crystal & symmetry & theory & magnetic moment [μB per atom] \\
\hline
MnRhTiSe4 & Cm, monoclinic & r2SCAN & 0.58 \\
La3MnGaSe7 & P6_3, hexagonal & r²SCAN+rVV10 & 0.00 \\
CaFeV(P2O7)2 & P1, triclinic & r²SCAN+U & 0.14 \\
NpO2F2 & R-3m & r²SCAN+rVV10 & 0.00 \\